DFT results

## Al8As7Sb [F-43m, #216], B interstitial defect (B_i), alloy with ordered site occupancies
HSE06 results
remark: this charge state isn't settled
shortest B–Al bond length, q = +3: 2.15 angstrom
shortest B–Al bond length, q = +1: 2.07 angstrom
shortest B–Al bond length, q = -1: 2.07 angstrom